Within GGA-PBEsol, a neutral Si-on-S antisite in ZrSiS [Cmme] (under +1.6% of biaxial strain in the (110) plane, 24-atom cell, from the pure elements) is found to have a formation energy of 2.90 eV.